Compound  Symmetry  Method  Result
Sn₅Se₇  C2/m, monoclinic  PBEsol  bulk modulus K 39 GPa
ScAgS2  C2  r2SCAN  unit-cell edge length a 6.456 Å; lattice parameter b 3.789 Å; c 6.536 Å; theoretical density 4.549 g cm⁻³; average nearest-neighbour interatomic distance 2.586 Å; β angle of the conventional unit cell 97.88 °